PdCr₃Te₈ in R3̄m, #166 | r2SCAN+rVV10 | magnetisation: 0.29 T | spin polarisation at Fermi level: 17 %
Rb2AgNp3S8 in P1 | r2SCAN+rVV10 | magnetisation: 0.22 T
Na₃V(SO₄)₃ in P1̄, #2 | r2SCAN+U | magnetisation: 0.099 T
Mg₁₄ZnCrO₁₆ in Pmmm, #47 | r2SCAN+U | magnetisation: 0.15 T